{"compound": "Y2TaNbO8", "space_group": "C2", "method": "r²SCAN+D3(BJ)-ATM", "volume per atom [A^3/atom]": 12.2}
{"compound": "Cu3TaSe2S2", "space_group": "Cmm2", "method": "WC", "remark": "doubtful: it includes the strain energy of another functional's geometry", "ΔH_mix relative to Cu3TaS4 (P-43m) and Cu3TaSe4 (P-43m) [meV atom⁻¹]": -3.921}